aqueous [Ni(NH3)(H2O)5]²⁺ ion, octahedral, triplet by B3LYP-D4/C-PCM with no outer waters → length of the Ni–ammine bond 2.062 angstrom, min. Ni–water bond length 2.104 angstrom, greatest nickel–oxygen bond length to an aqua ligand 2.109 angstrom
aqueous [Ni(NH3)3(H2O)3]²⁺, octahedral, triplet by B3LYP-D4/C-PCM with no outer waters → length of the Ni–ammine bond 2.091 angstrom, Ni–O(water) bond distance 2.163 angstrom